DFT results

At the TASK level, V_O near the a-HfO₂/a-In₃GaZn₂O₈ interface (distance to interface 2 = 2.8 Å, in a-In₃GaZn₂O₈, nearest neighbors 3 × In, 1 × Zn) (remark: one site in one model; the glass itself may hold the carrier; a lower structure may be missing; the same calculation in HSE06 missed its lab check) shows an Et − Ev (+2/0), a-In₃GaZn₂O₈ of 1.44 eV.
According to HISS, substitutional magnesium (Mg_In) near the interface in an amorphous Al₂O₃-on-In₃GaZn₂O₈ stack, both layers amorphous (2.4 Å into the a-In₃GaZn₂O₈ from interface 1) (remark: one site in one model; includes a wider rearrangement of the stack; the same calculation in HSE06 missed its lab check) has an Et − Ev (+1/-1), a-In₃GaZn₂O₈ of 1.95 eV.